Simulation summary

compound; case; theory; remark; O 1s binding energy relative to the average for oxygen in the defect-free film [eV]
am-InGaZnO₄; "O atom (neighbours Ga at 1.85 Å (which has 4 O), Zn at 2.10 Å (4 O), Zn at 2.14 Å (5 O), In at 2.22 Å (4 O); 2.32 Å from the defect) at an O vacancy (charge 0; the missing O was bonded to 2 In, 1 Ga and 1 Zn; nearest metals In at 2.0 Å, In at 2.1 Å, Ga at 2.4 Å, Zn at 2.4 Å and In at 3.2 Å)"; HSE06 ΔSCF on r2SCAN geometries; "not checked against measurements; a learned potential made the glass"; 0.01